{"compound": "Ga₆IrBa", "space_group": "#123", "method": "DFT-LDA", "density of states within about 0.2 eV of the Fermi energy [states/eV per atom]": 0.369}
{"compound": "V₂NiCoP₄", "space_group": "#164", "method": "vdW-DF3-opt2", "density of states within about 0.2 eV of the Fermi energy [states/eV per atom]": 0.529}
{"compound": "CuCaTe₂", "space_group": "#123", "system": "using the CaAgTe₂ cell parameters", "method": "TPSS", "density of states within about 0.2 eV of the Fermi energy [states/eV per atom]": 0.625, "average v_F [10⁵ m/s]": 4.226}
{"compound": "Al₅Co₄Mo", "space_group": "#123", "system": "(001) plane strained biaxially by +1.2%", "method": "WC", "density of states within about 0.2 eV of the Fermi energy [states/eV per atom]": 0.673}
{"compound": "Pd2MnGa", "space_group": "Fm-3m", "method": "GGA-PBEsol", "density of states within about 0.2 eV of the Fermi energy [states/eV per atom]": 0.482, "average v_F [10⁵ m/s]": 6.534, "DOS spin polarization near E_F [%]": -20.27, "highest spin magnetic moment among all atomic sites [Bohr magnetons]": 3.747}
{"compound": "ZrCu3S4", "space_group": "P-43m", "method": "GGA-PBEsol", "density of states within about 0.2 eV of the Fermi energy [states/eV per atom]": 1.002, "Voigt–Reuss–Hill shear modulus [GPa]": 17.86, "Hill-averaged Young's modulus [GPa]": 46.13, "elastic tensor component C11 [GPa]": 84.79, "elastic tensor component C12 [GPa]": 12.93, "elastic tensor component C44 [GPa]": 10.73}
{"compound": "purple plague (Al₂Au)", "method": "DFT-LDA", "density of states within about 0.2 eV of the Fermi energy [states/eV per atom]": 0.300, "average v_F [10⁵ m/s]": 10.98}
{"compound": "Fe₂TiScC", "space_group": "#123", "system": "using the ScMnFe₂C cell parameters", "method": "OFR2", "density of states within about 0.2 eV of the Fermi energy [states/eV per atom]": 0.820, "highest spin magnetic moment among all atomic sites [Bohr magnetons]": 0.011}
{"compound": "MgYNi4", "space_group": "F-43m", "method": "GGA-PBEsol", "density of states within about 0.2 eV of the Fermi energy [states/eV per atom]": 0.856}
{"compound": "Rh4Zn3Sn", "space_group": "I4/mmm", "method": "MS-B86bl", "density of states within about 0.2 eV of the Fermi energy [states/eV per atom]": 0.299}
{"compound": "SnIn₇Ba₂", "space_group": "#115", "system": "0.5 GPa", "method": "r²SCAN", "remark": "doubtful", "density of states within about 0.2 eV of the Fermi energy [states/eV per atom]": 0.258}
{"compound": "fluorite-type PtSn2", "space_group": "Fm-3m", "system": "+6.75% shear strain between [110] and [001]", "method": "HSE", "density of states within about 0.2 eV of the Fermi energy [states/eV per atom]": 0.289, "average v_F [10⁵ m/s]": 9.810, "strain-induced change in total energy [meV/atom]": 11.75, "shear stress σ_s [GPa]": 2.483}
{"compound": "NiPtCo₄Fe₄", "space_group": "#38", "system": "-4.5% strain applied along the [001] axis", "method": "GGA-PBEsol", "density of states within about 0.2 eV of the Fermi energy [states/eV per atom]": 1.172, "DOS spin polarization near E_F [%]": -36.08, "highest spin magnetic moment among all atomic sites [Bohr magnetons]": 2.587, "longitudinal stress in uniaxial tension (+) or compression (−) [GPa]": -5.447}
{"compound": "Al₄NiPt₂Cu", "space_group": "#65", "method": "r²SCAN", "density of states within about 0.2 eV of the Fermi energy [states/eV per atom]": 0.283}
{"compound": "LaZrN2", "space_group": "R-3m", "system": "+2.25% biaxial strain in the (0001) plane", "method": "GGA-PBEsol", "density of states within about 0.2 eV of the Fermi energy [states/eV per atom]": 0.264, "average v_F [10⁵ m/s]": 7.510, "strain-induced change in total energy [meV/atom]": 13.73, "mean in-plane stress (negative in compression) [GPa]": 6.770}
{"compound": "CrV₂B₆", "space_group": "#191", "method": "DFT-LDA", "density of states within about 0.2 eV of the Fermi energy [states/eV per atom]": 0.433, "highest spin magnetic moment among all atomic sites [Bohr magnetons]": 0.000}